First-principles data

H⁻ production by DEA to gas-phase HOF with OF as the neutral fragment was studied in ωB97M-V//ωB97X-D3(BJ) (remark: not checked against measurements), where its minimum energy thermochemically required for the reaction at 0 K equals 3.38 eV.

AlCl3 adsorbed on fluorinated MgO(111), with 13.1 bridging F per nm² (adsorbed without dissociation, 1.09/nm²) was studied in RPBE-D3//r²SCAN+rVV10 (remark: not checked against measurements), where its adsorption energy using one-half the total energy of free Al$_{2}$Cl$_{6}$ as the zero equals 0.00 eV.

Within RPBE, the fcc Cu(111) / 7 atomic planes of Ta-terminated WC-type TaN(0001) / fcc Cu(111) junction (bottom-to-top order, 4:3:4 commensurate interface supercell (surface cells per layer), max. strain 0.4%, layer-to-layer twist of close-packed rows 30°, then 30°, top electrode twinned with respect to the bottom one) (remark: the same calculation in r2SCAN missed its lab check; an idealized interface) is found to have an interfacial adhesion energy of the top Cu on TaN of 3.15 J m-2.

gaseous P(NMe2)2 (name: bis(dimethylamido)phosphorus) was studied in ωB97X-D3(BJ), where its ZPE equals 4.523 eV.

Within B2GP-PLYP-D3(BJ)//ωB97X-D3(BJ), electron ionization of gaseous IrCl(PF₃)₂ with neutral loss of IrCl(PF₃) to leave PF₃⁺ and 2 free electrons (remark: not checked against measurements; includes a large, rough spin-orbit shift) is found to have a minimum energy thermochemically required for the reaction at 0 K of 14.17 eV.

the gas-phase reaction BCl2(OiPr) → BCl2(OH) + propene was studied in PBE0-D3(BJ), where its modulus of the imaginary harmonic frequency of the transition structure equals 1067 cm^-1, its interatomic distance between carbon and hydrogen in the transition state, for the bond that breaks equals 1.234 Å, its interatomic distance between oxygen and carbon in the transition state, for the bond that breaks equals 2.235 Å and its TS O-H bond distance (bond being made) equals 1.472 Å.

A Ga atom (neighbours O at 1.82, 1.84, 1.89 and 2.02 Å; nearest metal Ga at 2.77 Å; 2.45 Å from the defect) at an O vacancy (charge +2; the missing O was bonded to 3 Ga; nearest metals Ga at 2.4 Å, Ga at 2.4 Å, Ga at 3.0 Å, Ga at 3.2 Å and Ga at 3.5 Å) in amorphous-phase Ga$_{2}$O$_{3}$ was studied in r²SCAN ΔSCF (remark: not checked against measurements; a learned potential made the glass; includes a lasting rearrangement of the glass; without the cell's charged background, about 0.2 eV higher per unit of positive charge), where its Ga 2p core-level shift (CLS) from the mean Ga binding energy in the pristine film equals 0.78 eV.

Within DFT-HSE06, the vacancy-tungsten pair (VGa–WIn) in InGaZnO$_{4}$ (#10) (Ga and Zn ordered in rows, charge +2, spin 1, on the In site with 6 O at a mean 2.19 Å, about C1 symmetry, nucleus: Ga with 5 O at 1.86 to 2.17 Å, 4.01 Å from the atom with the most spin) (remark: the isotropic part lacks core polarization) is found to have a principal value of A(⁶⁹Ga) closest to zero of -45.6 MHz, a ⁶⁹Ga A-tensor eigenvalue of intermediate magnitude of -46.3 MHz and a ⁶⁹Ga A-tensor eigenvalue of largest magnitude of -47.5 MHz.

Within optB88-vdW//r²SCAN+rVV10, the reaction Ru(tmm)(CO)3 → C7H5O3Ru* + H* (by C-H scission; Ru(tmm)(CO)3 = tricarbonyl(trimethylenemethane)ruthenium) at a full inhibitor layer of HCOOH (bound by HCOOH → CHO2* + ½ H2; 7.6 per nm²), less one molecule per cell, on pristine Ru(0001) (1.57 nm² supercell) (remark: not checked against measurements; an unconfirmed saddle; the inhibitors move aside, over an unknown barrier) is found to have a TS energy relative to separated reactants of 1.12 eV, an activation energy from the adsorbed state of 1.90 eV and a ΔE$_{TS}$ = E$_{TS}$(with inhibitor) − E$_{TS}$(without inhibitor), best site on each surface of 3.85 eV.

Within RPBE on r²SCAN geometries, nickel diffusion via vacancies in Nb$_{2}$N (#162) (replacing niobium, with a niobium-site vacancy as its partner) (remark: not checked against measurements) is found to have an impurity–vacancy binding energy (positive if attractive) of 0.38 eV.

The reaction O-[C4H12NSi]* + MoCl5 → O-MoCl4* + [C4H12NSi]Cl at a full inhibitor layer of bis(dimethylamino)dimethylsilane (bound by SiMe2(NMe2)2 + H* → SiC4H12N* + C2H7N; 0.7 per nm²) on methylated amorphous SiO$_{2}$ with 2.8 Si-CH$_{3}$/nm² and 1.4 OH/nm² (model of SiOCH) (1.45 nm² supercell) was studied in optB88-vdW//r²SCAN+rVV10 (remark: not checked against measurements; one patch of a glass that a learned potential made; the slab may have a lower form), where its TS energy relative to separated reactants equals 1.76 eV, its reaction energy to the adsorbed products, relative to the separated reactants equals -0.76 eV and its energy of the separated products relative to the separated reactants equals 0.16 eV.

diffusion of the Ni self-interstitial along the Σ3 (111)[1-10] symmetric tilt grain boundary in fluorite NiSi2 was studied in RPBE (remark: not checked against measurements), where its migration energy along [1-10] equals 0.60 eV and its migration energy along [11-2] equals 0.60 eV.

Within PBEsol on r²SCAN geometries, the intrinsic stacking fault on (111) in ZnS (F-43m) (under 2% tensile biaxial strain in the plane) (remark: not checked against measurements) is found to have a fault energy per unit area of 17.2 mJ/m².

Within rev-vdW-DF2//r²SCAN+rVV10, the reaction MoO2Cl2 → MoOCl2* + O* (dissociative adsorption) on bare Pt(111) (1.07 nm² cell) (remark: r2SCAN+rVV10 missed its lab check on barriers; its electronic state is in doubt; other bonds change too) is found to have a reaction barrier referenced to the starting point of the path of 1.17 eV, a transition state energy with respect to the isolated reactants of -0.02 eV, a reverse barrier of 0.37 eV and an effective energy barrier (largest climb from any state to any later state on the path) of 1.17 eV.

A surface Hf atom (bonded to 6 O, and to 2 O of the adsorbate; 3.1 Å below the adsorbate-free surface's top heavy atom) beside reacted CF3COOH (split into C2F3O2 (on Hf) and H (on O)) on amorphous HfO2 with 6.7 OH per nm² (coverage 0.84 per nm²) was studied in r²SCAN on r²SCAN+rVV10 geometries (remark: one small patch, and a learned potential made the glass; other products may be lower), where its Bader charge on Hf in the ground state equals 2.67 e and its Bader charge of Hf with the core hole (hole charge included) equals 2.81 e.

Within harmonic transition-state theory on RPBE//rev-vdW-DF2, the reaction Pt(CH2)(CH3)(cod)* → Pt(CH3)(cod)* + CH2* on Si-terminated PtSi(011) (axes b < a < c) (cod: 1,5-cyclooctadiene) is found to have a decadic logarithm of the forward rate coefficient in s⁻¹ at 200 °C of 4.8, a decadic logarithm of the forward rate coefficient in s⁻¹ at 300 °C of 6.3, a decadic logarithm of the forward rate coefficient in s⁻¹ at 400 °C of 7.4 and a common logarithm of the rate constant of the back reaction in s⁻¹ per site, at 300 °C and unit coverages of 6.2.

the gas-phase reaction HfCl4 + cyclo[OSiH2OSiH2] → Hf(OSiH2OSiH2Cl)Cl3 (second reactant: a molecular model of a siloxane ring of two Si; surface modeled: silica) was studied in r²SCAN-D4//ωB97X-D3(BJ) (remark: not checked against measurements; the new group bends back onto the metal, which a surface may not allow), where its heat of reaction ΔH at 298 K equals -131.4 kJ mol⁻¹.

initially bare Al(100), after adsorbing 3.1 F per nm² (1.27 nm² cell) was studied in r²SCAN+rVV10 (remark: a rebuilt layer, which a real surface needn't reach), where its average Bader effective charge of introduced F bonded to 2 Al, at least one at a height exceeding 0.6 Å above that F equals -0.97 e and its average d(F–Al) (added F bound to 2 Al, one or more of which sit over 0.6 Å above it) equals 1.861 Å.

An Al atom (bonded to 3 O at 1.78 to 1.88 Å and 1 N at 1.89 Å; 3.5 Å from the defect's centre; 0.9 Å into the amorphous Al2O3 from the interface at the N face (000-1) of Al0.25Ga0.75N) at an O vacancy (charge +2; 2.9 Å into the amorphous Al2O3 from the interface at the N face (000-1) of Al0.25Ga0.75N) in a stack of Al$_{2}$O$_{3}$/Al$_{0.25}$Ga$_{0.75}$N(0001) was studied in HSE06 ΔSCF (remark: atoms' shifts narrowly missed their lab check; one small model of the interface; the glass has partly ordered; includes a wider rearrangement of the stack; atoms move off their sites; the frozen core made Al's shifts 12% off in test molecules; includes this model's interface dipole), where its Al 2p BE shift (reference: mean line position inside defect-free Al$_{0.25}$Ga$_{0.75}$N) equals 2.51 eV.

Within DFT-PBEsol, wz-Ga$_{0.75}$Sc$_{0.25}$N with a cation-site Lu concentration of 16.7% (σ = 0, single SQS configuration, Ga$_{28}$Sc$_{12}$Lu$_{8}$N$_{48}$) (remark: not checked against measurements) is found to have a v$_{L}$ along c at constant D of 5.87 km s⁻¹.

A surface Si atom (bonded to 2 Si and 3 Ti, and to N of the adsorbate; 0.1 Å above the adsorbate-free surface's top heavy atom) beside intact adsorbed NH2 on clean (001)-oriented C54 TiSi$_{2}$ surface (adsorbed at an areal density of 0.64/nm²) was studied in r²SCAN+rVV10 (remark: the thin slab distorts; the surface is metastable, as it has a lower form), where its smallest bonded Si–Si distance equals 2.51 Å, its maximum Si–Si bond length equals 2.59 Å, its minimum Si–Ti bond length equals 2.63 Å, its length of the longest silicon–titanium bond equals 2.89 Å and its substrate–adsorbate bond distance d(Si–N) equals 1.86 Å.

The arsenic-aluminum pair (AsC–AlC) in diamond (C) (lowest formation energy configuration for each q) was studied in DFT-r2SCAN (remark: the pair may not be bound), where its lowest principal value of the elastic dipole tensor for q = +1, E$_{F}$ = E$_{VBM}$ (positive = expansive) equals 30.6 eV, its median eigenvalue of P$_{ij}$ for q = +1 and E$_{F}$ = E$_{v}$ (positive = lattice expansion) equals 65.1 eV and its most positive principal value of the elastic dipole tensor for charge state +1, Fermi level pinned at the VBM (positive for an expansive defect) equals 65.1 eV.

Within r²SCAN with HSE06 band edges, a sodium interstitial defect ($\mathrm{Na_{i}}$) in B-Ta$_{2}$O$_{5}$ (#15) (under the most favourable growth conditions for the dopant, Δμ_Na = -1.78 eV relative to the elemental phase) (remark: a lower state may be missing; not checked against measurements) is found to have a charge-state +1 formation energy (E$_{F}$ at the VB maximum) of -2.56 eV, a charge-state 0 formation energy (E$_{F}$ at the VB maximum) of 1.97 eV and a defect formation energy at mid-gap of -0.19 eV.

An O atom (bonded to 2 Si at 1.62 to 1.64 Å with an angle of 148°; 0.4 Å into the Si0.5Ge0.5 from the interface) in a stack of SiO$_{2}$/relaxed Si$_{0.5}$Ge$_{0.5}$(001) was studied in DFT-HSE06 (remark: one small model of the interface; the alloy is an ordered stand-in), where its IAO-derived net atomic charge q(O) in the ground state equals -0.90 e.

Within optB88-vdW//rev-vdW-DF2, the reaction MoBr* → Mo* + Br* on Si-terminated Mo3Si(110) (remark: this method puts whole depositions too far uphill) is found to have a reaction energy with each species adsorbed separately of 0.87 eV.

P42/nmc tetragonal Hf$_{0.5}$Zr$_{0.5}$O$_{2}$, Al on 12.5% of cation sites, compensating O vacancies on 3.12% of O sites (+2% biaxial strain relative to the polar phase's (001) plane, lowest-energy orientation for this phase, one Hf$_{14}$Zr$_{14}$Al$_{4}$O$_{62}$ SQS cell) was studied in r²SCAN+rVV10 (remark: the tetragonal cell is distorted, and is tetragonal only on average), where its O effective coordination number equals 2.9 and its mean bond length at O sites equals 2.083 Å.

C adatom on free-standing monolayer 2H-WS$_{2}$ was studied in r²SCAN+rVV10, where its favoured charge state q for E$_{F}$ in the middle of the gap equals 0.00 e.

a free-standing (111) film of 8 cation layers cut from cubic (Fm-3m) ZrO2 (bare, held to its symmetry) was studied in r²SCAN+rVV10 (remark: not checked against measurements; keeps its phase only while its symmetry is held; the k-mesh can miss a band edge), where its EA (bulk band edge, mean of both faces) equals 3.30 eV.

cyclo[CH(CH2CH3)CH2CH2CH2CH2] adsorbed on Si-terminated CoSi2(111) was studied in RPBE//rev-vdW-DF2 (remark: the same calculation in rev-vdW-DF2 missed its lab check), where its adsorption energy (negative values indicate binding) equals 0.28 eV and its formation energy with CH$_{4}$(g) and H$_{2}$(g) as reference states equals 5.95 eV.

Within PBE0-D3(BJ)//ωB97X-D3(BJ), the gas-phase dissociative ionization e⁻ + n-C3F7OCF=CF2 → n-C3F7⁺ + CF2CFO + 2 e⁻ (parent molecule: perfluoro(propyl vinyl ether)) is found to have a minimum energy thermochemically required for the reaction at 0 K of 11.08 eV.

Within RPBE, a substitutional zirconium impurity at the aluminum site (ZrAl) in Al$_{3}$Sc (#221) (remark: not checked against measurements) is found to have a formation energy above that of the most favorable Zr site, at the Al-rich extreme where the formation energy of a native defect falls to zero of 3.33 eV, a formation energy above that of the most favorable Zr site, at the Sc-rich extreme where the formation energy of a native defect falls to zero of 0.36 eV and a relative formation energy of Zr (most stable site = 0) at chemical potentials midway between the two limits of 1.85 eV.

The nickel-zinc pair ($\mathrm{Ni_{i}}$–$\mathrm{Zn_{Si}}$) in diamond cubic Si (#227) (net magnetization 2 μB (q = 0), 1 μB (q = -1)) was studied in DFT-r2SCAN (remark: the spin is unsure), where its generalized coordinate change ΔQ, charge states 0/-1 equals 1.43 amu^½ Å and its peak atomic displacement for the 0/-1 charge-state pair equals 0.09 Å.